First-principles data

Formula  System  Theory  Remark  Base-10 logarithm of the per-site forward rate constant in s⁻¹ at 200 °C and unit coverages  Base-10 logarithm of the per-site forward rate constant in s⁻¹ at 300 °C and unit coverages  Base-10 logarithm of the per-site forward rate constant in s⁻¹ at 400 °C and unit coverages  log10 k$_b$ (s⁻¹ per site, unit coverages) at 300 °C
reaction Mo(acac)* + O* → Mo(CH3C(O)CC(CH3)O)* + OH* on Mo(110)  acac: acetylacetonate  harmonic transition-state theory on rev-vdW-DF2  this method missed its lab check on barriers; the barrier may be far too high, as the path may not begin at the reactant's lowest pose  -4.6  -1.6  0.6  4.5
reaction Ni(CH2CHCH2)(Cp)* + H* → Ni(CH2CHCH2)* + CpH* on Ni/Si-terminated NiSi(111)  -  harmonic transition-state theory on optB88-vdW//rev-vdW-DF2  the same calculation in rev-vdW-DF2 missed its lab check on barriers; the path may rise further; the barrier may be far too high, as the path may not begin at the reactant's lowest pose; only an estimate, as no saddle converged  -5.0  -1.8  0.4  -15.7
reaction Ru(PhEt)(chd)* + O* → Ru(PhEt)* + cyclo[CH(O)CH2CH2CHCHCH]* on Ru(0001)  PhEt: ethylbenzene, chd: 1,3-cyclohexadiene  harmonic transition-state theory on rev-vdW-DF2  this method missed its lab check on barriers; the path may rise further; only an estimate, as no saddle converged  1.4  3.4  4.7  -8.1
reaction cod* + O* → cyclo[CCH2CH2CHCHCH2CH2CH]* + OH* on Rh(211)  cod: 1,5-cyclooctadiene  harmonic transition-state theory on r²SCAN+rVV10//rev-vdW-DF2  the same calculation in rev-vdW-DF2 missed its lab check on barriers; the slab's lower magnetic state isn't used  2.2  4.1  5.4  -0.2